{"formula": "monoclinic Be2N3Nb", "sg": "Cc", "xc": "derived from the RPA on formation and cohesion (on PBEsol's orbitals)", "ΔE_f per N atom (RPA) [eV]": -1.94}
{"formula": "Be2BPN4", "sg": "I-4", "xc": "derived from the RPA on formation and cohesion (on PBEsol's orbitals)", "ΔE_f per N atom (RPA) [eV]": -2.21}